Simulation summary

Formula & Space group & Case & Theory & Remark & Result & lab value \\
\hline
trigonal SnSSe & P3m1 & 2D sheet, N = 2 layers & LDA & - & cleavage energy 0.18 J m-2 & - \\
(100) monoclinic Ti2SiGe3 surface & C2 & thickness t = 4.3 Å & r2SCAN & - & vacuum work function 4.55 eV & - \\
trigonal YGaSe3 & P3m1 & neutral Se-site vacancy (next to 3 Ga), 35-atom simulation cell, with respect to the elemental phases & PBE+D3(BJ) & - & ΔEf 3.00 eV & - \\
Al8Te2Se3S3 & P3m1 & - & HSE06@PBE & - & calculated bandgap energy 1.17 eV & - \\
(0001) rhombohedral iron sesquisulfide surface & R-3c & thickness t = 6.9 Å & r2SCAN+rVV10 & doubtful & vacuum work function 5.08 eV & - \\
TaVN2 & P3 & neutral Ta-on-V antisite (site 1 of 3), 36-atom cell & PBEsol & doubtful & density of electronic states g(E) within roughly 0.4 eV on either side of the Fermi level 0.284 states/eV per atom & - \\
tetragonal Ca2TiSnO6 & P4/mmm & - & rSCAN & doubtful & CBM effective mass 1.89 mₑ & - \\
(111) gold surface & - & thickness t = 12.0 Å & PET-OMat-S (machine-learned potential) & - & surface energy per unit area 0.63 J m-2 & Au (fcc, Fm-3m): mean surface energy 1.4 J/m² \\
hexagonal TiSnO4 & P63mc & - & PBEsol & - & ρ 2.402 g/cm³; nearest-neighbor distance averaged over all atoms 1.819 Å; unit-cell parameter a 6.088 Å; lattice parameter c 9.933 Å; mean interatomic distance between titanium and its 4 nearest neighbouring atoms 1.797 Å; mean interatomic distance between tin and its 4 nearest neighbouring atoms 1.930 Å & - \\
(110) gallium monoarsenide surface & - & thickness t = 22.0 Å & HSE06 & - & calculated bandgap energy 1.49 eV & bulk GaAs (zincblende, F-43m): band gap 1.4 eV \\
MgLiBi & F-43m & (110) surface, 4.6 Å film & BLYP & doubtful: the cells may differ in a second way, such as a distortion that only some of them made, so their differences needn't come from the stated change & E_vac − E_CBM 2.43 eV & - \\
(10-10) wurtzite indium monoarsenide surface & - & thickness t = 7.4 Å & PBEsol & - & E_vac − E_CBM 4.11 eV & InAs (phase not stated): electron affinity 4.9 eV (vacuum-cleaved surface) \\